Compound, System, Functional, Remark, Result
amorphous RuO2 film on Ru(0001) bearing 3.8 OH/nm² (model of the native oxide on Ru), "reaction C4H9S* + H2O → BuSH + OH* at a full inhibitor layer of butanethiol (bound by BuSH + OH* → C4H9S* + H2O; 3.8 per nm²), 1.57 nm² supercell, gas pressure 10 Pa", transition-state theory on optB88-vdW//r²SCAN+rVV10, r2SCAN+rVV10 missed its lab check on layers' densities and losses; a higher saddle may lie on the way; a structure isn't fully relaxed; its electronic state is in doubt; one patch of a glass that a learned potential made, "Arrhenius Ea of the reaction from the adsorbed state at 250 °C 1.75 eV; log10 of the first-order rate constant for reaction of the adsorbed species, in s⁻¹, at 250 °C -2.7; log10 kr (reverse reaction, kr in s⁻¹) at 250 °C 12.7; log10 of the probability of reaction per gas-surface collision at 250 °C -13.9"
non-crystalline HfO2 with 6.7 surface OH groups per square nanometer, "reaction O-H* + HfCl4 → O-HfCl3* + HCl at a full inhibitor layer of benzoic acid (bound by PhCOOH + OH* → C7H5O2* + H2O; 5.0 per nm²), 1.19 nm² supercell, gas pressure 10 Pa", transition-state theory on rev-vdW-DF2//r²SCAN+rVV10, "not checked against measurements; from a constrained structure, not a true saddle; one patch of a glass that a learned potential made; the final products' energy is unknown; with estimated vibrations", "log10 of net reaction events per site per second at 150 °C, disregarding competing reactions -47.2; log10 of net reaction events per site per second at 250 °C, disregarding competing reactions -38.4; log10 of net reaction events per site per second at 350 °C, disregarding competing reactions -32.4"
"amorphous MoO3, OH coverage 4.1 nm⁻² (native MoOx model)", "reaction Ru(tmm)(CO)3 → Ru(tmm)(CO)2* + CO (Ru(tmm)(CO)3 = tricarbonyl(trimethylenemethane)ruthenium) at a full inhibitor layer of bis(dimethylamino)dimethylsilane (bound by SiMe2(NMe2)2 + H* → SiC4H12N* + C2H7N; 2.0 per nm²), less one molecule per cell,, 1.46 nm² periodic slab model", rev-vdW-DF2//r²SCAN+rVV10, not checked against measurements; one patch of a glass that a learned potential made, ΔE_rxn (separated reactants → adsorbed products) 0.58 eV; ΔE_rxn (separated reactants → separated products) 0.74 eV
bare amorphous Al2O3 surface, "tricarbonyl(trimethylenemethane)ruthenium adsorbed, 1.11 nm² periodic slab model", optB88-vdW//r²SCAN+rVV10, not checked against measurements; one patch of a glass that a learned potential made; the adsorbed molecule has a nearly broken bond, molecular adsorption energy (negative if bound) -1.42 eV